Within DFT (r2SCAN), MnSiN₂ (Pna2₁) is found to have a mean electron mass of 3.40 electron masses. Sr₂ZnSnO₅ (strontium zinc tin oxide) (Cmc2₁) was studied in DFT (r2SCAN), where its mean electron mass equals 0.34 electron masses. Within r2SCAN+rVV10, CsPrS₂ (cesium praseodymium sulfide) (R-3m) is found to have a mean electron mass of 0.51 electron masses. Within r2SCAN+rVV10, BaPaZnP3 (P21/m) is found to have a mean electron mass of 0.79 electron masses. Within r2SCAN+rVV10, ordered TlBr₀.₄Cl₀.₆ (C2/m) is found to have a mean electron mass of 0.33 electron masses. Na₃Mg₂OsO₆ (sodium magnesium osmium oxide) (C2/m) was studied in DFT (r2SCAN), where its mean electron mass equals 5.70 electron masses. Within r2SCAN+rVV10, Ag₃TaSe₄ (silver tantalum selenide) (P-43m) is found to have a mean electron mass of 1.10 electron masses. Within DFT (r2SCAN), BaZn(SeO₃)₂ (P2₁/c) is found to have a mean electron mass of 7.10 electron masses. CsVSbI₆ (P312) was studied in r2SCAN+U+rVV10, where its mean electron mass equals 2.30 electron masses. Within r2SCAN+rVV10, SnGe₂Br₆ (P-3m1) is found to have a mean electron mass of 0.47 electron masses. Within DFT (r2SCAN), KTl(HF₂)₂ (I422) is found to have a mean electron mass of 0.98 electron masses. Mg3MnSe4 (P2/c) was studied in DFT (r2SCAN), where its mean electron mass equals 0.33 electron masses. LaBiO₂Te (I4mm) was studied in DFT (r2SCAN), where its mean electron mass equals 0.22 electron masses. Within r2SCAN+rVV10, C₄H₁₄Cl₄N₂Pd (P2₁/c) is found to have a mean electron mass of 1.80 electron masses. Ba2Se3 (C2/m) was studied in r2SCAN+rVV10, where its mean electron mass equals 0.37 electron masses. Within DFT (r2SCAN), Ca2SnO4 (Pccn) is found to have a mean electron mass of 0.44 electron masses. Within r2SCAN+rVV10, K₂BaZn₂S₄ (potassium barium zinc sulfide) (C2/m) is found to have a mean electron mass of 0.35 electron masses. MgAuO₂ (magnesium gold oxide) (P-1) was studied in DFT (r2SCAN), where its mean electron mass equals 0.59 electron masses. Rb₂Pt(OH)₆ (R-3) was studied in DFT (r2SCAN), where its mean electron mass equals 1.20 electron masses. Sr₄HfN₄ (strontium hafnium nitride) (P-1) was studied in DFT (r2SCAN), where its mean electron mass equals 0.39 electron masses. Within DFT (r2SCAN), Na₂Cu₂PoO₆ (C2/m) is found to have a mean electron mass of 0.76 electron masses. Within DFT (r2SCAN), Sr2PdSnO6 (P21/c) is found to have a mean electron mass of 1.20 electron masses. Within DFT (r2SCAN), Mg₂HfSnO₆ (magnesium hafnium tin oxide) (R3) is found to have a mean electron mass of 0.44 electron masses. Within r2SCAN+rVV10, TmHI2 (R3m) is found to have a mean electron mass of 0.73 electron masses.